Computed values

compound; symmetry; system; method; remark; result
an isolated pair of neutral Al and Fe atoms; -; lowest electronic state found, relative to the separate atoms; scalar-relativistic r2SCAN; not checked against measurements; "interaction energy (0.45 Å apart) 926.5 eV; interaction energy (0.5 Å apart) 682.8 eV; interaction energy (0.6 Å apart) 397.2 eV; interaction energy (0.7 Å apart) 245.8 eV; interaction energy (0.8 Å apart) 151.8 eV; interaction energy (0.9 Å apart) 91.67 eV"
gaseous CF3OCF=CF2⁺; -; doublet, cation of: perfluoro(methyl vinyl ether); ωB97X-D3(BJ); -; zero-point energy 1.083 eV
ordered Hf0.5Zr0.5O2; P2_1; substitutional Mg on the Zr site (Mg_Zr), chemically ordered alloy; DFT-HSE06; -; "distance from the Mg atom to its nearest neighbour, O (charge 0) 1.98 Å; displacement of the Mg atom from the lattice site (charge 0) 0.31 Å; distance from the Mg atom to its nearest neighbour, O (charge -2) 2.06 Å; displacement of the Mg atom from the lattice site (charge -2) 0.13 Å"
first intermediate in the NH3-assisted hydrolysis of the Si-N bond of the silicon nitride cluster model Si(OH)3-NHSiH3 in aqueous solution; -; "3 further explicit waters, etchant at 1 mol/L, associative path; at this point: adduct"; ωB97M-V/SMD//B3LYP-D4; -; "Si-N Wiberg bond order (bond to the leaving group) 0.72; intrinsic atomic orbital charge on the central Si 1.83 e; intrinsic atomic orbital charge on the leaving N -1.17 e"
gas-phase reaction Rh(MeCp)(cod) → Rh(cod) + MeCp; -; cod: 1,5-cyclooctadiene; CCSD(T)//PBE0-D3(BJ); not checked against measurements; bond dissociation enthalpy at 298 K 413.6 kJ/mol
rutile TiO2 with 1 Al_Ti and 1 H_i per 8-f.u. cell; -; lowest-energy configuration sampled, (001) thin film at -2% biaxial epitaxial strain, space group P1, axes referred to ideal rutile with a ≤ b; DFT-PBEsol; "the same calculation in r2SCAN+rVV10 missed its lab check; r2SCAN+rVV10 missed a lab check of how strain shifts anatase's soft mode; undoped rutile TiO2 comes out much too soft"; "soft-mode frequency along a 37 cm-1; soft-mode frequency along b 37 cm-1; soft-mode frequency along c 98 cm-1; soft-mode share of the ionic permittivity along a 0.42; soft-mode share of the ionic permittivity along b 0.45; soft-mode share of the ionic permittivity along c 0.26"
gaseous AlMe2(StBu)⁺; -; doublet, cation of: (tert-butanethiolato)dimethylaluminium; ωB97X-D3(BJ); -; "Al-C distance (center to ligand) 1.924 Å; Al-S distance 2.355 Å; C-Al-C angle 139 degrees; C-Al-S angle 110 degrees"
a-In–Ga–Zn–O with cation ratio In:Ga:Zn = 1:3:2; -; "O atom (bonded to 2 Ga and 1 Zn; 3.31 Å from the defect) at an O vacancy holding two H (charge +2; as one H on metal and a hydroxyl; the missing O was bonded to 1 Ga and 3 Zn; nearest metals Ga at 1.7 Å, Zn at 2.1 Å, Zn at 2.2 Å, Zn at 2.7 Å and Ga at 3.0 Å)"; HSE06 on r2SCAN geometries; "such values missed their lab check; a learned potential made the glass; includes a lasting rearrangement of the glass"; quadrupole coupling C_Q of ¹⁷O 6.27 MHz
third transition state of H2SO4-aided water attack on the silicon nitride model cluster Si(NH2)3-NHSiH3 in aqueous solution (Si–N cleavage pathway); -; "3 further explicit waters, etchant at 1 mol/L, its parts already together, associative path; at this point: H transfer"; ωB97M-V/SMD//B3LYP-D4; -; "Si-N Wiberg bond order (bond to the leaving group) 0.79; intrinsic atomic orbital charge on the central Si 1.75 e; intrinsic atomic orbital charge on the leaving N -1.18 e"
InGaZnO4 in the amorphous state; -; "Zn atom (bonded to 5 O; 3.62 Å from the defect) at an O vacancy holding two H (charge 0; as two H on metals; the missing O was bonded to 3 In and 1 Ga; nearest metals Ga at 1.7 Å, In at 2.1 Å, In at 2.3 Å, In at 2.6 Å and Zn at 3.4 Å)"; LAK on r2SCAN geometries; "such values missed their lab check; a learned potential made the glass"; quadrupole coupling C_Q of ⁶⁷Zn 32.6 MHz
I atom adsorbed on the Al-terminated RuAl(100) surface; -; -; RPBE//rev-vdW-DF2; the same calculation in rev-vdW-DF2 missed its lab check; "adsorption energy (negative if bound) -2.76 eV; formation energy (against HI(g) and H2(g)) -1.73 eV"
Ar + Ar system (two neutral atoms in free space); -; lowest unrestricted SCF solution located; scalar-relativistic r2SCAN; -; "net number of unpaired spins (0.45 Å apart) 2; net number of unpaired spins (0.5 Å apart) 2; net number of unpaired spins (0.6 Å apart) 2; net number of unpaired spins (0.8 Å apart) 2; net number of unpaired spins (0.9 Å apart) 2; net number of unpaired spins (1 Å apart) 2"
a-In–Ga–Zn–O with cation ratio In:Ga:Zn = 1:3:6; -; "O atom (bonded to 1 In and 3 Zn; 3.40 Å from the defect) at interstitial H (charge -1; as a hydroxyl; nearest metals Zn at 2.5 Å, Zn at 2.6 Å, In at 2.7 Å, Ga at 3.0 Å and Zn at 3.0 Å)"; HSE06 on r2SCAN geometries; "such values missed their lab check; a learned potential made the glass; it may ionize in a larger cell; metals trap two of the electrons, and in HSE06 such forms are almost never as stable as charge +1; includes a lasting rearrangement of the glass"; quadrupole coupling C_Q of ¹⁷O -2.77 MHz
a bilayer of H-WSTe (Te-W-S from the bottom) on MoSe2 in AbA CaC stacking; -; sites lettered from the bottom, anions in capitals, strained to a common lattice; HSE06-D3(BJ) on r2SCAN+rVV10 geometries; "not checked against measurements; sensitive to the layer spacing, which this method didn't relax"; energy relative to AbA BcB stacking -17.20 meV per unit cell
InMe3 adsorbed on Ge(100)-(2×1), with one H on each dimer atom; -; molecularly adsorbed at 0.78 per nm²; r2SCAN+rVV10; at best metastable, as a reacted form is lower in r2SCAN+rVV10; "deformation energy of the surface 0.02 eV; deformation energy of the adsorbate 0.02 eV; interaction energy of the deformed adsorbate and surface -0.60 eV; nonlocal dispersion term of the adsorption energy -0.33 eV"
gaseous Ru(EtCp); -; name: (ethylcyclopentadienyl)ruthenium; r2SCAN-D4//ωB97X-D3(BJ); "not checked against measurements; a ground state's spin is unsure"; "adiabatic electron affinity 0.66 eV; anion vertical detachment energy 0.64 eV"